First-principles data

According to r²SCAN+rVV10, Bi₃Te₂Se₂ (101̄) (#12) has a surface energy of 0.27 J/m2.